According to MACE-MPA-0 (machine-learned potential), Ti5NiBPb2 [Amm2, no. 38] has an E_form of -0.2 eV per atom.

According to GGA-PBE, Sc3In2GaN6 [C2/m] has a lattice constant a of 10.22 angstrom, a cell parameter along the b axis of 4.544 angstrom, a c-axis lattice parameter of 6.442 angstrom, a theoretical density of 6.087 g/cm³, an average nearest-neighbor distance of 2.224 angstrom and a lattice parameter β (conventional cell) of 109.0 °.

At the GGA-PBE level, a (100) slab of β-elemental tin (11.9 Å thick layer) shows a mean density of states in a window of roughly ±0.2 eV centred on EF of 0.513 states/eV per atom.

According to GGA-PBE, neutral antisite Ta on the Nb sublattice (Ta_Nb) in NbTa3C4 [P-6m2, no. 187] (supercell size: 32 atoms) has a mean density of states in a window of roughly ±0.4 eV centred on EF of 0.394 states/eV per atom.

According to r²SCAN, a (11-20) slab of AlGaN2 [P3m1, no. 156] (6.3 Å thick layer) has a theoretical lowest direct bandgap of 2.712 eV.

Experiment gives bulk ZnSe (phase not stated) a band gap of 2.7 eV (300 K, direct; zincblende and wurtzite not distinguished). According to DFT-LDA, an ultrathin sheet of ZnSe (zinc monoselenide) [P4/nmm, no. 129] (4-layer-thick film) has a theoretical Eg of 1.5 eV.

Measurements on Bi2Te3 (R-3m) find an electron affinity of 5.2 eV. At the PBE+D3(BJ) level, an ultrathin sheet of Bi2Te3 (dibismuth tritelluride) [R-3m, no. 166] (3-layer-thick film) shows an electron affinity (EA) of 4.4 eV.

According to DFT-LDA, Bi substituting for S (Bi_S) (site 1 of 6) in Mo3WS6Se2 [Pm, no. 6] (Bi doping level: 8.33%) (remark: doubtful) has a net spin magnetisation per cell of 0.213 Bohr magnetons and a highest spin moment of any atom of 0.038 Bohr magnetons.